* In2Te (P-3m1): HSE06 calculated energy band gap 0.00 eV